Simulation summary

compound; space group; method; result
Zr2SiN4; #74; PBEsol; "crystallographic density Dx 5.407 g cm⁻³; ⟨dNN⟩ 2.000 angstrom; a 5.861 angstrom; b-axis length 6.323 angstrom; c 8.837 angstrom; average distance from the Zr site to the atoms in its nearest-neighbour shell 2.133 angstrom"
MnPC; Pmm2; PBE; "crystallographic density Dx 5.061 g cm⁻³; ⟨dNN⟩ 1.880 angstrom; a 2.850 angstrom; b-axis length 4.866 angstrom; c 4.633 angstrom; Mn-site bond length averaged over the 2 nearest neighbours 2.199 angstrom"